PBEsol predicts that carbon diffusion along the CSL heterointerface of Ru(0001) and Ti-terminated TiN(111) (matched at 16:13 surface cells, rotated by 13.9°, TiN strained by 0.3% and 0.3%) (remark: the same calculation in r2SCAN missed its lab check; an idealized interface) has a solute segregation energy from the preferred site in bulk ruthenium (negative for binding) of -1.97 eV.
PBEsol gives Mn diffusion along the (10-11)[1-210] symmetric tilt grain boundary in hcp Ru (remark: the same calculation in r2SCAN missed its lab check) a solute segregation energy from the preferred site in bulk ruthenium (negative for binding) of -0.32 eV.